Calculated properties

At the r2SCAN+rVV10 level, ordered Hf<sub>1.5</sub>Zr<sub>1.5</sub>Pt<sub>2</sub>Ni (P-1) (2/2 superlattice) shows an average volume per atom of 17.9 Å^3/atom.